Calculated properties

At the r²SCAN+rVV10 level, Mg2HgZn2Se5 (space group Cmc2_1) shows a bulk elastic modulus of 57 GPa.

At the r²SCAN level, the (101) surface of CaPdBi2 (space group P4/nmm) shows a work function of 4.19 eV.

At the r²SCAN level, WAl (space group Pm-3m) (remark: the magnetic order is undecided) shows a maximum local magnetic moment of 0.48 Bohr magnetons, a μ_0M of 0.00 T, an absolute spin polarisation at the Fermi level of 0.00 % and a lowest energy among non-FM spin configurations, referenced to FM of -3 meV per magnetic atom.

At the r²SCAN+rVV10 level, LiSbS (space group P4/nmm) shows a density ρ of 3.93 g/cm³, a ΔE vs. competing phases of 39 meV/atom, an E_coh of 3.32 eV/atom and a density of states at the Fermi level of 0.08 per eV per atom.

At the r²SCAN, harmonic level, Ta4SiC2 (space group Cmcm) (element: Ta) shows a one-dimensional root-mean-square displacement of tantalum at 298 K from r2SCAN of 0.055 angstrom.

According to r²SCAN+U, Ti3V2O9 (space group C2/c) (remark: without scattering by spins) has a κ_L along a at 300 K (BTE, r2SCAN+U) of 6.60 W/(m·K), a κ_lat,b (300 K, BTE, r²SCAN+U) of 6.36 W/(m·K), a phonon thermal conductivity in the c direction at 300 K from the BTE with r2SCAN+U force constants of 6.62 W/(m·K), a maximum directional κ_L at 300 K from the r2SCAN+U phonon Boltzmann transport equation of 6.91 W/(m·K) and a κ_l,avg (300 K, isotopically pure, BTE, r²SCAN+U) of 6.58 W/(m·K).

At the r²SCAN level, MgZnGa2 (space group Pnma) shows a density ρ of 5.52 g/cm³, a ΔE vs. competing phases of 36 meV/atom, an E_coh of 2.30 eV/atom and a density of states at the Fermi level of 0.26 per eV per atom.

At the r²SCAN+rVV10 level, CdBeTe2 (space group I-42d) shows a BTE-calculated LTC along the a axis at 300 K using r2SCAN of 6.88 W/(m·K), a phonon thermal conductivity along b at 300 K from r²SCAN Boltzmann transport calculations of 6.88 W/(m·K), a phonon thermal conductivity along the c axis at 300 K from r2SCAN Boltzmann transport calculations of 5.83 W/(m·K), a Λ at κ_cum/κ_L = 0.5 (r2SCAN phonon BTE, 300 K) of 161.3 nm, a Tr(κ_L)/3 of the isotopically pure material at 300 K (BTE, r2SCAN functional) of 6.70 W/(m·K) and a Γ_4ph/Γ_total of heat-carrying phonons at 300 K (r2SCAN, BTE) of 13.6 %.

According to optB86b-vdW, CaCN2 (space group R-3m) has a magnetic moment per atom of 0.00 Bohr magnetons per atom.

According to r²SCAN+rVV10, Ag4Sn3Se8 (space group R-3m) has an enthalpy of formation of -0.29 eV/atom.

At the r²SCAN level, Li2MnSiS4 (space group I-4) shows a density ρ of 2.33 g/cm³, a ΔE vs. competing phases of 6 meV/atom and an E_coh of 4.06 eV/atom.

According to G0W0@r²SCAN, cinnabar (HgS) has a G0W0 onset of fast impact ionisation for electrons of 5.84 eV, a one-shot GW band gap adopted for the impact-ionization rate calculation of 2.37 eV and a one-shot GW lifetime of electrons 15 eV above the bottom of the conduction band of 0.60 fs. In the lab, it shows a band gap of 2.1 eV (red HgS).